Calculated properties

[PBEsol] Σ3 (112)[1-10] symmetric tilt grain boundary in CsCl-type NiAl (remark: not checked against measurements): work of separation = 3.99 J m-2
[PBEsol] (103) symmetric tilt grain boundary with tilt axis [010] in C11b WSi2 (remark: not checked against measurements): work of separation = 4.49 J m-2